DFT results

- Au2Zn3 (space group R-3m), on the lattice of Pd2Zn3: r²SCAN mean distance to the nearest neighbour 2.579 Å, mean distance from the Au site to its 14 nearest neighbours 2.810 Å
- HfCl<sub>3</sub>Br (space group Pmn2<sub>1</sub>): optB88-vdW (remark: without LO-TO splitting) highest zone-center phonon frequency 387 cm⁻¹